- Li2CuBrCl2 [Cmc21]: r²SCAN E_hull 40 meV/atom, energy of cohesion 3.30 eV atom⁻¹, mass density 2.97 g/cm^3
- Ca8Pd2Al [C2/m]: r²SCAN average atomic basin volume of calcium from Bader analysis 19.4 Å3, average atomic basin volume of palladium from Bader analysis 59.0 Å3, average atomic basin volume of aluminum from Bader analysis 69.2 Å3